{"formula": "In4AlP4Sb", "sg": "#1", "xc": "SCAN", "remark": "doubtful: it includes the strain energy of another functional's geometry", "energy of mixing from In5P4Sb and Al5P4Sb in the I-4 structure [meV/atom]": 2.133}